Computed values

Crystal  System  Method  Remark  Energy of the transition state less that on the clean surface, both relative to the gas [eV]
reaction Mo(CH2CHCH2)Cp(CO)2* → MoCp(CO)2* + CH2CHCH2* on Mo(110) precovered with 1.1 (Cp) per nm²  1.75 nm² of surface per periodic cell  rev-vdW-DF2  this method missed its lab check on clean surfaces' barriers; the saddle has no imaginary mode on a rigid slab; the clean surface's value is doubtful  0.00
breakdown of Ru(PF3)5* into Ru(PF3)4* and PF3* on an Ru(0001) surface carrying a preadsorbed N layer of 3.8 atoms per nm²  1.59 nm² of surface per periodic cell  RPBE//rev-vdW-DF2  the barrier may be too high, as the path starts above the reactants' lowest state; the clean surface's cell may differ in width; the clean surface's value is doubtful; further bonds break past the saddle  1.03
reaction Ir(acac)3* → Ir(acac)2* + acac* on Ir(111) precovered with 1.2 acac per nm²  1.61 nm² cell, acac: acetylacetonate  RPBE//rev-vdW-DF2  the barrier may be far too high, as the path may not begin at the reactant's lowest pose; the clean surface was searched harder than the layer; DFT didn't follow the whole path; the clean surface's value is doubtful  1.39
N2(ads) → 2 N(ads) on Rh(111) with 7.0 preadsorbed Cl atoms per nm²  1.01 nm² of surface per periodic cell  RPBE//rev-vdW-DF2  the layer rearranges into a higher form than its reference, and a lower one may exist; it binds differently on the clean surface  1.69